First-principles data

Crystal, Space group, Case, Method, Remark, Defect formation enthalpy ΔH_f [eV]
willemite-II Si3N4, -, "neutral nitrogen vacancy, 28-atom supercell, N-rich conditions", DFT (PBE), doubtful: it includes the strain energy of another functional's geometry, 5.0
Mo4S3Te5, #8, "neutral tellurium vacancy (site 2 of 5), 24-atom supercell, elemental reference states", rVV10, -, 2.5
Mg3CdZn2O6, #8, "neutral magnesium-on-zinc antisite defect (site 2 of 2), 36-atom supercell, elemental reference states", PBEsol+D3(BJ), doubtful: it includes the strain energy of another functional's geometry, -2.4
Li4GeSiS6, #8, "neutral sulfur vacancy (site 3 of 4), 36-atom supercell, elemental reference states", DFT (PBEsol), doubtful: it includes the strain energy of another functional's geometry, 2.7